DFT results

bare Ir(111), surface Ir atom (bonded to 9 Ir, and to W of the adsorbate; 0.3 Å above the adsorbate-free surface's top heavy atom) beside intact adsorbed WCl6, coverage 0.98 per nm² by r²SCAN ΔSCF on r²SCAN+rVV10 geometries (remark: its lab check passed, but had no case like this; at best metastable, as a reacted form is lower) => EB(Ir 4f7/2) (EF = 0, calibrated to one experimental line) 60.80 eV, binding energy offset of the iridium 4f7/2 photoemission peak from the substrate's own peak -0.01 eV, Ir 4f7/2 BE shift from the substrate line (initial-state part only) -0.31 eV, final-state contribution to the Ir 4f7/2 core-level shift relative to the substrate peak 0.30 eV